DFT results

Formula & Space group & Case & Theory & Remark & Result \\
\hline
Mg1 Ni4 Sb1 & F-43m & - & PET-OMat-S (machine-learned potential) & without LO-TO splitting & ω_max(Γ) 338 cm^-1 \\
Ga3 In2 Si1 Y6 & I4mm & - & r2SCAN meta-GGA & without LO-TO splitting & ω_max(Γ) 251 cm^-1 \\
Ti2Rh & I4/mmm & -3.6% biaxial strain in the (001) plane, other dimensions held & r2SCAN meta-GGA & - & mean Fermi speed 5.103 10⁵ m/s; ΔE vs. the undeformed cell 56.46 meV/atom; mean in-plane stress (negative in compression) -17.89 GPa \\
Cu3 V1 & Pm-3m & - & WC & without LO-TO splitting & ω_max(Γ) 265 cm^-1 \\
Ir1 O4 Pd1 & Cmmm & +2.25% equibiaxial strain in (001), other strain components zero & LDA+SOC & - & DOS near E_F (about ±0.2 eV) 0.833 states/eV per atom; maximum local spin moment 0.000 Bohr magnetons \\
CsYIn2Br6 & R3 & - & MS1 & - & theoretical electronic band gap 3.45 eV \\
Ca1 Cl2 N2 & C2/m & - & vdW-DF3-opt2 & - & electron band mass 2.08 mₑ \\
In3AlPAs3 & R3m & - & HSE06 hybrid DFT & - & volume 26.3 A^3/atom \\